Cs2KFeF6 double perovskite was studied in r²SCAN+U (remark: the magnetic order is undecided), where its net magnetic moment equals 0.50 μB per atom.
ZnIn2As2Te (Pmn21) was studied in r²SCAN, where its net magnetic moment equals 0.00 μB per atom.
Within r²SCAN+U, CsFe2O4 (P6322) is found to have a net magnetic moment of 0.00 μB per atom.
TiVN2 (P2/c) was studied in r²SCAN, where its net magnetic moment equals 0.00 μB per atom.
Within r²SCAN+rVV10, NbAsS5 (R3m) is found to have a net magnetic moment of 0.00 μB per atom.
ScCoBi7 (P3m1) was studied in r²SCAN+rVV10, where its net magnetic moment equals 0.00 μB per atom.
Within r²SCAN+rVV10, Sc2SnO5 (P63/mmc) is found to have a net magnetic moment of 0.00 μB per atom.
Within r²SCAN+rVV10, AuIn2Bi (R-3m) is found to have a net magnetic moment of 0.00 μB per atom.
Within r²SCAN+rVV10, Al4As2Se3 (R-3m) is found to have a net magnetic moment of 0.00 μB per atom.
GdNiO2 (C2/m) was studied in r²SCAN+U, where its net magnetic moment equals 0.00 μB per atom.
Within r²SCAN+rVV10, Y2NiSnSe6 (P-31m) is found to have a net magnetic moment of 0.00 μB per atom.
Dy3SbO3 (C2/m) was studied in r²SCANh (remark: 4f moments left out), where its net magnetic moment equals 0.00 μB per atom.
ordered Zr2.5Ti0.5N (Cmcm) was studied in r²SCAN, where its net magnetic moment equals 0.00 μB per atom.
Ti3Si (I-42m) was studied in r²SCAN (remark: the magnetic order is undecided), where its net magnetic moment equals 0.00 μB per atom.
Within r²SCAN+rVV10, SnTeS4 (P2/c) is found to have a net magnetic moment of 0.00 μB per atom.
BaAlO2(O2) (P-3m1) was studied in r²SCAN (remark: the magnetic order is undecided), where its net magnetic moment equals 0.17 μB per atom.